Simulation summary

Compound, Symmetry, Theory, Result
Ti3S4, Cmmm, r2SCAN meta-GGA, nearest-neighbour bond length d(Ti–S) 2.43 Å
Y12Ru6Sn, Im-3, r2SCAN meta-GGA, minimum Ru–Ru interatomic distance 2.40 Å; nearest-neighbour bond length d(Y–Ru) 2.70 Å; nearest-neighbour bond length d(Y–Sn) 3.51 Å
CaYAu4, Amm2, r2SCAN meta-GGA, nearest-neighbour bond length d(Y–Au) 2.94 Å; minimum Au–Au interatomic distance 2.95 Å; nearest-neighbour bond length d(Ca–Au) 2.97 Å
CaMnO2, P21/m, r2SCAN+U, nearest-neighbour bond length d(Mn–O) 2.15 Å; nearest-neighbour bond length d(Ca–O) 2.29 Å
C12H12ClN3O5, P-1, r2SCAN+rVV10, nearest-neighbour bond length d(C–Cl) 1.78 Å
CsBiMn2Br8, R32, r2SCAN+U+rVV10, nearest-neighbour bond length d(Mn–Br) 2.43 Å; nearest-neighbour bond length d(Bi–Br) 2.89 Å; nearest-neighbour bond length d(Cs–Br) 3.90 Å
Na2YHgF8, P-1, r2SCAN meta-GGA, nearest-neighbour bond length d(Hg–F) 2.08 Å; nearest-neighbour bond length d(Y–F) 2.20 Å; nearest-neighbour bond length d(Na–F) 2.28 Å
Th3Si2, P4/mbm, r2SCAN meta-GGA, minimum Si–Si interatomic distance 2.50 Å; nearest-neighbour bond length d(Th–Si) 3.10 Å